HfZrNbN3 [Imm2] | PET-OMAD-S (machine-learned potential) (remark: without LO-TO splitting) | highest optical phonon frequency at Γ: 556 cm^-1
Ge<sub>2</sub>BiSbTe<sub>5</sub> [Cm, #8] | PET-OMat-S (machine-learned potential) (remark: without LO-TO splitting) | highest optical phonon frequency at Γ: 168 cm^-1
MgSn<sub>3</sub>O<sub>4</sub> [Pmm2, #25] | SevenNet-l3i5+D3(BJ) (machine-learned potential) (remark: without LO-TO splitting) | highest optical phonon frequency at Γ: 554 cm^-1
ordered GaP<sub>0.4</sub>As<sub>0.6</sub> [Cm, #8] | PBEsol (remark: without LO-TO splitting) | highest optical phonon frequency at Γ: 362 cm^-1
ordered PdGe<sub>0.5</sub>Si<sub>0.5</sub> [Pmn2<sub>1</sub>, #31] | PET-OMAD-S (machine-learned potential) (remark: without LO-TO splitting) | highest optical phonon frequency at Γ: 361 cm^-1
ordered Ga<sub>0.5</sub>Al<sub>0.5</sub>P<sub>0.5</sub>Sb<sub>0.5</sub> [P3m1, #156] | PBEsol (remark: without LO-TO splitting) | highest optical phonon frequency at Γ: 417 cm^-1
CoNi4Si10 [C2/m] | MACE-MPA-0 (machine-learned potential) (remark: without LO-TO splitting) | highest optical phonon frequency at Γ: 343 cm^-1
PtCu<sub>6</sub> [C2/m, #12] | PET-OMAD-S (machine-learned potential) (remark: without LO-TO splitting) | highest optical phonon frequency at Γ: 242 cm^-1
Ru<sub>2</sub>ZnGe [P4/mmm, #123] | SevenNet-l3i5 (machine-learned potential) (remark: without LO-TO splitting) | highest optical phonon frequency at Γ: 224 cm^-1
Ga<sub>3</sub>Te<sub>2</sub>Se [C2/m, #12] | PET-OMAD-S+D3(BJ) (machine-learned potential) (remark: without LO-TO splitting) | highest optical phonon frequency at Γ: 288 cm^-1
In<sub>2</sub>PBr [Pmn2<sub>1</sub>, #31] | PBE+D3(BJ) (remark: without LO-TO splitting) | highest optical phonon frequency at Γ: 282 cm^-1
FeNi4 [Immm] | PET-OMat-S (machine-learned potential) (remark: without LO-TO splitting) | highest optical phonon frequency at Γ: 269 cm^-1
YSc<sub>3</sub>InN<sub>5</sub> [Imm2, #44] | PET-OMAD-S (machine-learned potential) (remark: without LO-TO splitting) | highest optical phonon frequency at Γ: 614 cm^-1
RuCoPtNi [P4mm, #99] | MACE-MPA-0 (machine-learned potential) (remark: without LO-TO splitting) | highest optical phonon frequency at Γ: 210 cm^-1
ordered Hf<sub>0.5</sub>Ti<sub>0.5</sub>N [Pmmn, #59] | MACE-MPA-0 (machine-learned potential) (remark: without LO-TO splitting) | highest optical phonon frequency at Γ: 521 cm^-1
ZnInAlS<sub>4</sub> [R3m, #160] | PET-MAD-S 1.6 (machine-learned potential) (remark: without LO-TO splitting) | highest optical phonon frequency at Γ: 464 cm^-1
RuCuAl4 [R-3m] | PET-OMat-S (machine-learned potential) (remark: without LO-TO splitting) | highest optical phonon frequency at Γ: 306 cm^-1
Ni<sub>2</sub>AuAg [C2/m, #12] | PBE (remark: without LO-TO splitting) | highest optical phonon frequency at Γ: 229 cm^-1
K<sub>5</sub>AuSb<sub>2</sub> [R-3m, #166] | PBE (remark: without LO-TO splitting) | highest optical phonon frequency at Γ: 160 cm^-1
ScCu<sub>2</sub>N<sub>2</sub>Cl [P-6m2, #187] | PET-MAD-S 1.6 (machine-learned potential) (remark: without LO-TO splitting) | highest optical phonon frequency at Γ: 410 cm^-1
MoGeSi [I4mm, #107] | PET-OMAD-S (machine-learned potential) (remark: without LO-TO splitting) | highest optical phonon frequency at Γ: 346 cm^-1
RuIrCo<sub>3</sub> [I4mm, #107] | MACE-MPA-0 (machine-learned potential) (remark: without LO-TO splitting) | highest optical phonon frequency at Γ: 214 cm^-1
ordered NiGe<sub>0.5</sub>Si<sub>0.5</sub> [Pmn2<sub>1</sub>, #31] | MACE-MPA-0 (machine-learned potential) (remark: without LO-TO splitting) | highest optical phonon frequency at Γ: 355 cm^-1
TlBiSeTe [R3m, #160] | PET-MAD-S 1.6 (machine-learned potential) (remark: without LO-TO splitting) | highest optical phonon frequency at Γ: 126 cm^-1